Calculated properties

r2SCAN meta-GGA run on amorphous In-Zn oxide (In:Zn = 5:1), In atom (bonded to 6 O; 3.87 Å from the defect) at interstitial H (charge -1; as H on metal; nearest metals Zn at 1.8 Å, In at 2.0 Å, In at 3.3 Å, In at 3.3 Å and In at 3.4 Å) (remark: not checked against measurements; a learned potential made the glass; usually not the lowest form at this charge; without the cell's charged background, about 0.2 eV higher per unit of positive charge; with the core hole its sign may differ) finished: initial-state In 1s core-level binding energy shift relative to the In average in the defect-free film = 0.39 eV, initial-state In 1s core-level binding energy shift relative to the same atom in the defect-free structure = 0.01 eV
r2SCAN meta-GGA run on a-InGaZnO (In:Ga:Zn = 1:3:2), In atom (bonded to 5 O; 2.51 Å from the defect) at an O vacancy (charge +2; the missing O was bonded to 1 In and 2 Ga; nearest metals Ga at 2.4 Å, In at 2.5 Å, Ga at 2.5 Å, Zn at 2.9 Å and Zn at 3.3 Å) (remark: not checked against measurements; a learned potential made the glass; without the cell's charged background, about 0.2 eV higher per unit of positive charge; with the core hole its sign may differ) finished: initial-state In 1s core-level binding energy shift relative to the In average in the defect-free film = 0.50 eV, initial-state In 1s core-level binding energy shift relative to the same atom in the defect-free structure = -0.01 eV
r2SCAN meta-GGA run on amorphous In-Ga-O with In:Ga = 3:1, In atom (bonded to 5 O; 2.79 Å from the defect) at an O vacancy (charge 0; the missing O was bonded to 3 In; nearest metals In at 1.6 Å, In at 2.2 Å, In at 2.6 Å, In at 2.8 Å and Ga at 3.0 Å) (remark: not checked against measurements; a learned potential made the glass; with the core hole its sign may differ) finished: initial-state In 1s core-level binding energy shift relative to the In average in the defect-free film = 0.10 eV, initial-state In 1s core-level binding energy shift relative to the same atom in the defect-free structure = 0.17 eV
r2SCAN meta-GGA run on a-InGaZnO (In:Ga:Zn = 3:1:2), In atom (bonded to 6 O; 2.58 Å from the defect) at an O vacancy with one H 2.1 Å away (charge -1; as H on metal; the missing O was bonded to 3 In; the metals nearest to the vacant site are In at 1.8 Å, In at 2.1 Å, In at 2.5 Å, In at 3.7 Å and In at 3.7 Å) (remark: not checked against measurements; a learned potential made the glass; the structure isn't a minimum in HSE06; it may ionize in a larger cell; metals trap two of the electrons, and in HSE06 such forms are almost never as stable as charge +1; without the cell's charged background, about 0.2 eV higher per unit of positive charge; with the core hole its sign may differ) finished: initial-state In 1s core-level binding energy shift relative to the In average in the defect-free film = 0.20 eV, initial-state In 1s core-level binding energy shift relative to the same atom in the defect-free structure = 0.23 eV
r2SCAN meta-GGA run on a-InGaZnO (In:Ga:Zn = 3:2:1), In atom (bonded to 5 O; 2.85 Å from the defect) at interstitial H (charge +1; as a hydroxyl; nearest metals In at 2.5 Å, Zn at 2.5 Å, Zn at 2.8 Å, In at 2.9 Å and In at 3.0 Å) (remark: not checked against measurements; a learned potential made the glass; without the cell's charged background, about 0.2 eV higher per unit of positive charge; with the core hole its sign may differ) finished: initial-state In 1s core-level binding energy shift relative to the In average in the defect-free film = 0.18 eV, initial-state In 1s core-level binding energy shift relative to the same atom in the defect-free structure = -0.14 eV
r2SCAN meta-GGA run on amorphous In-Zn oxide (In:Zn = 1:2), In atom (bonded to 6 O; 2.66 Å from the defect) at interstitial H (charge +1; as a hydroxyl; nearest metals Zn at 2.4 Å, Zn at 2.5 Å, In at 2.7 Å, In at 2.7 Å and Zn at 3.0 Å) (remark: not checked against measurements; a learned potential made the glass; without the cell's charged background, about 0.2 eV higher per unit of positive charge; with the core hole its sign may differ) finished: initial-state In 1s core-level binding energy shift relative to the In average in the defect-free film = -0.03 eV, initial-state In 1s core-level binding energy shift relative to the same atom in the defect-free structure = 0.28 eV
r2SCAN meta-GGA run on amorphous In-Ga-Zn oxide (In:Ga:Zn = 2:1:1), In atom (with a share of the trapped electrons; neighbours O at 2.20, 2.20, 2.25, 2.29 and 2.37 Å; nearest metal In at 2.78 Å; 3.38 Å from the defect) at interstitial H (charge -1; as a hydroxyl; nearest metals In at 2.4 Å, Ga at 2.5 Å, In at 2.8 Å, In at 2.8 Å and In at 3.2 Å) (remark: not checked against measurements; a learned potential made the glass; it may ionize in a larger cell; metals trap two of the electrons, and in HSE06 such forms are almost never as stable as charge +1; includes a lasting rearrangement of the glass; without the cell's charged background, about 0.2 eV higher per unit of positive charge; with the core hole its sign may differ) finished: initial-state In 1s core-level binding energy shift relative to the In average in the defect-free film = -0.09 eV, initial-state In 1s core-level binding energy shift relative to the same atom in the defect-free structure = 0.03 eV
r2SCAN meta-GGA run on amorphous In-Ga-O with In:Ga = 2:1, In atom (bonded to 5 O; 3.71 Å from the defect) at interstitial H (charge -1; as a hydroxyl; nearest metals In at 2.8 Å, In at 2.9 Å, Ga at 2.9 Å, In at 3.0 Å and In at 3.1 Å) (remark: not checked against measurements; a learned potential made the glass; metals trap two of the electrons, and in HSE06 such forms are almost never as stable as charge +1; includes a lasting rearrangement of the glass; without the cell's charged background, about 0.2 eV higher per unit of positive charge; with the core hole its sign may differ) finished: initial-state In 1s core-level binding energy shift relative to the In average in the defect-free film = 0.29 eV, initial-state In 1s core-level binding energy shift relative to the same atom in the defect-free structure = 0.26 eV
r2SCAN meta-GGA run on amorphous In-Ga-Zn oxide (In:Ga:Zn = 10:1:1), In atom (bonded to 6 O; 3.89 Å from the defect) at interstitial H (charge -1; as H on metal; nearest metals In at 1.9 Å, In at 2.0 Å, Zn at 2.5 Å, In at 3.0 Å and In at 3.6 Å) (remark: not checked against measurements; a learned potential made the glass; usually not the lowest form at this charge; without the cell's charged background, about 0.2 eV higher per unit of positive charge; with the core hole its sign may differ) finished: initial-state In 1s core-level binding energy shift relative to the In average in the defect-free film = 0.23 eV, initial-state In 1s core-level binding energy shift relative to the same atom in the defect-free structure = 0.06 eV
r2SCAN meta-GGA run on a-InGaZnO (In:Ga:Zn = 2:1:2), In atom (bonded to 4 O; 3.92 Å from the defect) at interstitial H (charge -1; as H on metal; nearest metals Zn at 1.7 Å, Ga at 2.0 Å, Zn at 2.0 Å, Ga at 3.1 Å and Zn at 3.2 Å) (remark: not checked against measurements; a learned potential made the glass; usually not the lowest form at this charge; without the cell's charged background, about 0.2 eV higher per unit of positive charge; with the core hole its sign may differ) finished: initial-state In 1s core-level binding energy shift relative to the In average in the defect-free film = -0.25 eV, initial-state In 1s core-level binding energy shift relative to the same atom in the defect-free structure = 0.07 eV
r2SCAN meta-GGA run on amorphous In-Ga-O with In:Ga = 1:1, In atom (bonded to 4 O; to 5 O without the defect; 3.68 Å from the defect) at an O vacancy (charge +2; the missing O was bonded to 1 In and 2 Ga; nearest metals In at 2.4 Å, Ga at 2.9 Å, In at 3.3 Å, Ga at 3.4 Å and Ga at 3.5 Å) (remark: not checked against measurements; a learned potential made the glass; includes a lasting rearrangement of the glass; without the cell's charged background, about 0.2 eV higher per unit of positive charge; with the core hole its sign may differ) finished: initial-state In 1s core-level binding energy shift relative to the In average in the defect-free film = 0.55 eV, initial-state In 1s core-level binding energy shift relative to the same atom in the defect-free structure = 0.03 eV
r2SCAN meta-GGA run on amorphous In-Ga-O with In:Ga = 1:2, In atom (bonded to 5 O; 2.86 Å from the defect) at interstitial H (charge +1; as a hydroxyl; nearest metals Ga at 2.2 Å, Ga at 2.4 Å, Ga at 2.5 Å, In at 2.9 Å and Ga at 3.3 Å) (remark: not checked against measurements; a learned potential made the glass; without the cell's charged background, about 0.2 eV higher per unit of positive charge; with the core hole its sign may differ) finished: initial-state In 1s core-level binding energy shift relative to the In average in the defect-free film = 0.13 eV, initial-state In 1s core-level binding energy shift relative to the same atom in the defect-free structure = 0.14 eV
r2SCAN meta-GGA run on a-InGaZnO (In:Ga:Zn = 5:1:6), In atom (bonded to 5 O; to 6 O without the defect; 3.40 Å from the defect) at interstitial H (charge -1; as a hydroxyl; nearest metals Zn at 2.6 Å, In at 2.7 Å, Ga at 2.8 Å, In at 2.9 Å and In at 2.9 Å) (remark: not checked against measurements; a learned potential made the glass; it may ionize in a larger cell; metals trap two of the electrons, and in HSE06 such forms are almost never as stable as charge +1; without the cell's charged background, about 0.2 eV higher per unit of positive charge; with the core hole its sign may differ) finished: initial-state In 1s core-level binding energy shift relative to the In average in the defect-free film = 0.05 eV, initial-state In 1s core-level binding energy shift relative to the same atom in the defect-free structure = -0.10 eV
r2SCAN meta-GGA run on a-InGaZnO (In:Ga:Zn = 4:1:1), In atom (bonded to 5 O; 3.48 Å from the defect) at an O vacancy (charge +2; the missing O was bonded to 2 In and 1 Ga; nearest metals Ga at 2.2 Å, In at 2.3 Å, In at 2.4 Å, Zn at 3.0 Å and In at 3.0 Å) (remark: not checked against measurements; a learned potential made the glass; includes a lasting rearrangement of the glass; without the cell's charged background, about 0.2 eV higher per unit of positive charge; with the core hole its sign may differ) finished: initial-state In 1s core-level binding energy shift relative to the In average in the defect-free film = 0.03 eV, initial-state In 1s core-level binding energy shift relative to the same atom in the defect-free structure = -0.04 eV
r2SCAN meta-GGA run on amorphous In-Ga-Zn oxide (In:Ga:Zn = 3:1:1), In atom (bonded to 4 O; 3.08 Å from the defect) at an O vacancy (charge 0; the missing O was bonded to 2 In and 1 Ga; nearest metals In at 1.6 Å, Ga at 1.7 Å, In at 2.2 Å, In at 3.1 Å and Zn at 3.5 Å) (remark: not checked against measurements; a learned potential made the glass; with the core hole its sign may differ) finished: initial-state In 1s core-level binding energy shift relative to the In average in the defect-free film = 0.10 eV, initial-state In 1s core-level binding energy shift relative to the same atom in the defect-free structure = 0.16 eV
r2SCAN meta-GGA run on non-crystalline In2O3, In atom (neighbours O at 2.00, 2.05, 2.07 and 2.19 Å; nearest metal In at 3.13 Å; 2.56 Å from the defect) at an O vacancy (charge +2; the missing O was bonded to 4 In; nearest metals In at 2.2 Å, In at 2.6 Å, In at 2.7 Å, In at 2.8 Å and In at 3.6 Å) (remark: not checked against measurements; a learned potential made the glass; includes a lasting rearrangement of the glass; without the cell's charged background, about 0.2 eV higher per unit of positive charge; with the core hole its sign may differ) finished: initial-state In 1s core-level binding energy shift relative to the In average in the defect-free film = 0.36 eV, initial-state In 1s core-level binding energy shift relative to the same atom in the defect-free structure = 0.42 eV